Computed values

Compound  Space group  Functional  Remark  Formation energy [eV per atom]
MgHfN$_{2}$  No. 141  HSE06 hybrid DFT  -  -1.6
Cs$_{2}$ZrBr$_{5}$Cl  No. 8  PET-OMAD-S (machine-learned potential)  -  -1.8
Ca2HgSi  Fm-3m  HSE06 hybrid DFT  -  -0.5
Ta$_{4}$V$_{3}$  No. 191  BLYP  doubtful: it includes the strain energy of another functional's geometry  0.0